compound	symmetry	case	functional	remark	result
MgPbSn2Te4	P2/m	-	r2SCAN	-	formation energy -0.5 eV per atom
ordered Cd0.6Zn0.4S0.8Se0.2	R3m	uniaxial [11-20] strain of -1%	r2SCAN+D3(BJ)-ATM	-	volume 23 Å³ per atom
alpha-Sn	-	+4.5% (001) biaxial strain	GFN1-xTB (tight binding)	-	energy relative to the unstrained cell 24.37 meV/atom; mean in-plane stress, positive in tension 2.472 GPa
NaLi2ScP2	P-3m1	-	PBEsol	without LO-TO splitting	highest zone-center phonon 494 cm⁻¹
AuNCO	Cmcm	-	GW (G0W0@PBE)	-	calculated band gap 2.0 eV
tetradymite-type Sb2SeTe2	R-3m	-	rVV10	-	formation energy -0.2 eV per atom
half-Heusler TaRhSn	-	+3% (001) biaxial strain	r2SCAN	-	calculated band gap 1.0 eV
ZnIn2Se4	P-42m	+1% (001) biaxial strain	LDA	without LO-TO splitting	highest zone-center phonon 229 cm⁻¹
CoSi	Pnma	ε = +1% along [010], all other strain components zero	r2SCAN	-	density of states within about 0.2 eV of the Fermi level 0.497 states/eV per atom
CdAgBi	P63mc	at the lattice parameters of SrAgBi	PBEsol	-	mean distance to the nearest neighbour 2.846 Å; mean distance from the Cd site to its 14 nearest neighbours 3.757 Å
B2 NiMn	-	uniaxial [001] strain of +4.5%	LAK	-	magnetic moment 2.4 μB per atom
ordered Cd0.75Zn0.25S0.75Te0.25	R3m	-	HSE06	-	volume 26 Å³ per atom